{"formula": "ordered Sn0.1875Ge0.75Si0.0625", "sg": "R3m", "case": "(0001) in-plane biaxial strain of +0.8%", "xc": "HSE06 hybrid DFT", "volume [Å³/atom]": 25.3}
{"formula": "PbZrSn2O7", "sg": "P21/m", "xc": "MACE-MPA-0 (machine-learned potential)", "bulk modulus [GPa]": 108}
{"formula": "CrNb2CN2", "sg": "P-3m1", "xc": "r2SCAN meta-GGA", "formation energy [eV/atom]": -0.91}
{"formula": "LaO2", "sg": "P42/mnm", "xc": "MS1", "remark": "doubtful: a missing or small moment may come from starting with too little spin, or none", "formation energy [eV/atom]": -2.64}
{"formula": "Ba2As2O7", "sg": "C2/m", "xc": "r2SCAN meta-GGA", "calculated band gap [eV]": 4.21}
{"formula": "Ti4GeC2P", "sg": "P-6m2", "case": "[11-20] axis strained uniaxially by -1%", "xc": "MS-B86bl", "density of states within about 0.2 eV of the Fermi level [states/eV per atom]": 0.373}
{"formula": "CrMn2Fe", "sg": "Fm-3m", "xc": "r2SCAN meta-GGA", "remark": "doubtful", "net magnetic moment [μB/atom]": 1.01}
{"formula": "Mg3Zr4Al", "sg": "P4/mmm", "xc": "SCAN", "remark": "doubtful: it includes the strain energy of another functional's geometry", "formation energy [eV/atom]": -0.05}
{"formula": "FeIr3", "sg": "Pm-3m", "case": "[001] axis strained uniaxially by -1.6%", "xc": "BEEF-vdW", "density of states within about 0.4 eV of the Fermi level [states/eV per atom]": 1.107, "largest spin moment on one atom [μB]": 2.695, "energy relative to the unstrained cell [meV/atom]": 3.617, "uniaxial stress, positive in tension [GPa]": -5.000}
{"formula": "MgBeSi2As4", "sg": "I-4", "case": "-1% biaxial strain in the (001) plane", "xc": "GGA-PBEsol", "calculated band gap [eV]": 1.05}
{"formula": "K2CO3", "sg": "P21/m", "experimental value": "K2CO3 (monoclinic): refractive index 1.426 (at 589 nm, lower of two listed indices)", "xc": "HSE06+BSE", "binding energy of the lowest direct exciton [eV]": 2.462, "refractive index at 589 nm with excitons": 1.605}
{"formula": "CrFeIr2", "sg": "Pmmm", "xc": "GGA-PBEsol", "remark": "doubtful: it relaxed to a cell whose proportions differ from the given one's by over 8%", "formation energy [eV/atom]": -0.13}